Q: What does rev-vdW-DF2//r²SCAN+rVV10 give for MoO2Cl2 adsorbed on a full inhibitor layer of (diethylamino)trimethylsilane (bound by SiMe3(NEt2) + H* → SiC3H9* + C4H11N; 2.8 per nm²) on amorphous SiO₂ film surface with an areal OH density of 4.1/nm² (1.45 nm² cell) (remark: not checked against measurements; one patch of a glass that a learned potential made; the slab has a lower form)?
A: The molecular adsorption energy (negative if bound) is -0.38 eV.

Task: estimate the HSE06-D3(BJ)//r²SCAN+rVV10 result for tetrakis(dimethylamido)hafnium adsorbed on a full inhibitor layer of butanethiol (bound by BuSH + OH* → C4H9S* + H2O; 5.2 per nm²) on amorphous InGaZnO₄ film surface with an areal OH density of 6.9/nm² (1.16 nm² cell) (remark: not checked against measurements; one patch of a glass that a learned potential made; the slab has a lower form).
Answer: molecular adsorption energy (negative if bound) -0.73 eV

Task: estimate the rev-vdW-DF2//r²SCAN+rVV10 result for tricarbonyl(trimethylenemethane)ruthenium adsorbed on a full inhibitor layer of bis(dimethylamino)dimethylsilane (bound by SiMe2(NMe2)2 → SiC4H12N* + C2H6N*; 1.1 per nm²) on bare TiN(100) (1.78 nm² cell) (remark: not checked against measurements; its electronic state is in doubt).
Answer: molecular adsorption energy (negative if bound) -0.59 eV

Q: What does ωB97M-V//r²SCAN+rVV10 give for HfCl4 adsorbed on a full inhibitor layer of (dimethylamino)trimethylsilane (bound by SiMe3(NMe2) + H* → SiC3H9* + C2H7N; 2.0 per nm²) on β-Si3N4(0001) with 6.0 OH and 6.0 NH per nm² (1.50 nm² cell) (remark: not checked against measurements; the slab has a lower form)?
A: The molecular adsorption energy (negative if bound) is -0.40 eV.

Q: What does ωB97M-V//r²SCAN+rVV10 give for WF6 adsorbed on amorphous Al₂O₃ film surface with an areal OH density of 7.2/nm² (1.11 nm² cell) (remark: not checked against measurements; includes a surface proton's move; one patch of a glass that a learned potential made; the slab has a lower form)?
A: The molecular adsorption energy (negative if bound) is -2.02 eV.

Q: What does optB88-vdW//r²SCAN+rVV10 give for RuO4 adsorbed on a full inhibitor layer of 1,3-dimethylimidazol-2-ylidene (bound by IMe → C5H7N2* + ½ H2; 3.8 per nm²) on bare Ru(0001) surface (1.57 nm² cell) (remark: not checked against measurements; the adsorbed precursor is ionized, so this holds only at about one per cell)?
A: The molecular adsorption energy (negative if bound) is -2.10 eV.

Q: What does optB88-vdW//r²SCAN+rVV10 give for tris(dimethylamino)silane adsorbed on a full inhibitor layer of aniline (bound by aniline → C6H6N* + ½ H2; 2.0 per nm²), less one molecule per cell, on bare W(110) (1.48 nm² cell) (remark: not checked against measurements)?
A: The molecular adsorption energy (negative if bound) is -1.34 eV.

Q: What does optB88-vdW//r²SCAN+rVV10 give for (cyclopentadienyl)tris(dimethylamido)hafnium adsorbed on a full inhibitor layer of butylphosphonic acid (bound by BuPO3H2 → PC4H10O3* + ½ H2; 5.4 per nm²) on bare Cu(111) surface (1.48 nm² cell) (remark: not checked against measurements)?
A: The molecular adsorption energy (negative if bound) is -0.77 eV.

Q: What does optB88-vdW//r²SCAN+rVV10 give for H2 adsorbed on a full inhibitor layer of hexanethiol (bound by HexSH → C6H13* + S* + ½ H2; 2.6 per nm²) on bare Mo(110) surface (1.54 nm² cell) (remark: r2SCAN+rVV10 missed its lab check on layers' densities and losses)?
A: The molecular adsorption energy (negative if bound) is -0.12 eV.

Task: estimate the r²SCAN+rVV10 result for tricarbonyl(trimethylenemethane)ruthenium adsorbed on a full inhibitor layer of bis(dimethylamino)dimethylsilane (bound by SiMe2(NMe2)2 + H* → SiC4H12N* + C2H7N; 1.4 per nm²) on Cu₂O(100) surface bearing 5.6 bridging OH groups per nm², representing the native oxide of copper (1.43 nm² cell) (remark: not checked against measurements).
Answer: molecular adsorption energy (negative if bound) -0.71 eV

Task: estimate the ωB97M-V//r²SCAN+rVV10 result for HfI4 adsorbed on a full inhibitor layer of (dimethylamino)trimethylsilane (bound by SiMe3(NMe2) + H* → SiC3H9* + C2H7N; 2.5 per nm²), less one molecule per cell, on amorphous HfO2 with 6.7 OH per nm² (1.19 nm² cell) (remark: not checked against measurements; includes a rearrangement of the surface; it binds more strongly between the inhibitors; one patch of a glass that a learned potential made).
Answer: molecular adsorption energy (negative if bound) -1.86 eV

Task: estimate the rev-vdW-DF2//r²SCAN+rVV10 result for MoCl5 adsorbed on a full inhibitor layer of (dimethylamino)trimethylsilane (bound by SiMe3(NMe2) → SiC5H14N* + ½ H2; 2.0 per nm²) on bare Co(0001) surface (1.47 nm² cell) (remark: not checked against measurements; the inhibitors move aside, over an unknown barrier).
Answer: molecular adsorption energy (negative if bound) -3.99 eV